Calculated properties

Formula	System	Method	Remark	Excess energy over the most stable geometry identified for the same slab [meV per cation]
vacuum-separated HfO₂ (100) slab containing 6 cation planes and constructed from the antipolar orthorhombic structure (space group Pbca)	10.0 × 5.2 × 5.0 Å cell setting, +1.5% equibiaxial strain, adsorbate-free	r2SCAN+rVV10	not checked against measurements; it may have no barrier to the lower form; only metastable	39